Computed values

HfS3Se3Zr2 in Cm, (001)-plane biaxial strain: +1.6% | PET-OMat-S+D3(BJ) (machine-learned potential) | strain energy 4.963 meV/atom | direction-averaged in-plane stress σip (positive for tension) 2.084 GPa